Computed values

| Formula | System | Method | Remark | Surface stress fxx (x along the 2.90 Å cell edge, tensile > 0) [N/m] | Surface stress τ transverse to the 2.90 Å unit-cell edge (τ > 0 tensile) [N/m] | Absolute shear surface stress along the 2.90 Å lattice vector [N/m] |
|---|---|---|---|---|---|---|
| unsupported monoclinic θ-Al2O3(-201) film (C2/m, 8 cation layers) | indexing cell: 11.8 × 2.9 × 5.6 Å, adsorbates: none | r2SCAN+rVV10 | not checked against measurements | -4.10 | -1.71 | 0.00 |